r²SCAN+rVV10 gives the Al<sub>Si</sub> defect in langasite-type Sr<sub>3</sub>Fe<sub>3</sub>Si<sub>2</sub>NbO<sub>14</sub> (1 out of 6) (remark: not the ground state) a net spin magnetisation per cell of 44 μ_B and a maximum local spin moment of 3.854 μ_B.
r²SCAN+SOC gives the (101) surface of Nb5In (space group P4/mmm) (9.6 Å film) a density of electronic states g(E) within roughly 0.2 eV on either side of the Fermi level of 0.758 states/eV per atom.
GGA-PBEsol gives the neutral V<sub>C</sub> defect in yttrium iron gallium carbide YFe<sub>2</sub>Ga<sub>2</sub>C (space group #123) (24-atom supercell, elemental reference states) a ΔE<sub>f</sub> of 0.39 eV.
HSE predicts that AgInSn (space group F-43m) (remark: doubtful) has a density of electronic states g(E) within roughly 0.4 eV on either side of the Fermi level of 0.278 states/eV per atom.